DFT results

Calculations on tetragonal MgSnP2 (magnesium tin phosphide) (I-42d, No. 122) with r²SCAN yield a specific isochoric heat capacity cv at T = 298 K of 0.431 J/g·K.
With r²SCAN+U, we obtain for betaII-lithium manganese silicate a specific isochoric heat capacity cv at T = 298 K of 0.847 J/g·K.
With r²SCAN+U, we obtain for rhombohedral As2Co2O8Sr (R-3, No. 148) a specific isochoric heat capacity cv at T = 298 K of 0.505 J/g·K.
With r²SCAN, we obtain for Rb3VO(CO3)(O2)2 (Cm) a specific isochoric heat capacity cv at T = 298 K of 0.531 J/g·K.
Calculations on tetragonal ordered Mg0.25Cd0.25Zn0.5Te (I-42m, No. 121) with r²SCAN+rVV10 yield a specific isochoric heat capacity cv at T = 298 K of 0.246 J/g·K.
Calculations on tetragonal N11Si6Sm3 (P4bm, No. 100) with r²SCAN yield a specific isochoric heat capacity cv at T = 298 K of 0.398 J/g·K.
Calculations on Ca2HfS4 (Cmmm) with r²SCAN yield a specific isochoric heat capacity cv at T = 298 K of 0.412 J/g·K.
Calculations on tetragonal intermetallic MgTiNi2Bi2 (I-42d, No. 122) with r²SCAN yield a specific isochoric heat capacity cv at T = 298 K of 0.232 J/g·K.
With r²SCAN, we obtain for monoclinic CsLiSO3·2H2O (Cm, No. 8) a specific isochoric heat capacity cv at T = 298 K of 0.684 J/g·K.
Calculations on orthorhombic yttrium metaphosphate (C2221, No. 20) with r²SCAN yield a specific isochoric heat capacity cv at T = 298 K of 0.623 J/g·K.
Calculations on triclinic BaVF6 (barium vanadium fluoride) (P-1, No. 2) with r²SCAN+U yield a specific isochoric heat capacity cv at T = 298 K of 0.556 J/g·K.
With r²SCAN+U, we obtain for rhombohedral nickel trifluoride (R-3, No. 148) a specific isochoric heat capacity cv at T = 298 K of 0.681 J/g·K.
With r²SCAN, we obtain for orthorhombic K2PdO2 (potassium palladium oxide) (Immm, No. 71) a specific isochoric heat capacity cv at T = 298 K of 0.500 J/g·K.
With r²SCAN, we obtain for delafossite AgLuO2 (R-3m, No. 166) a specific isochoric heat capacity cv at T = 298 K of 0.264 J/g·K.
Calculations on hexagonal Bi2O9Si3 (P63/m, No. 176) with r²SCAN yield a specific isochoric heat capacity cv at T = 298 K of 0.365 J/g·K.
With r²SCAN, we obtain for AgHgF4 (I4/mcm) a specific isochoric heat capacity cv at T = 298 K of 0.352 J/g·K.